DFT results

InSbS2 in Cm by r2SCAN+rVV10 -> volume 25.6 Å³ per atom
GeS₂ (germanium disulfide) in P4₂/nmc, no. 137, substitutional Bi on the Ge site, on 1 of 8 sublattice sites by LDA (remark: doubtful) -> net spin moment of the cell 0.191 μB, largest spin moment on one atom 0.016 μB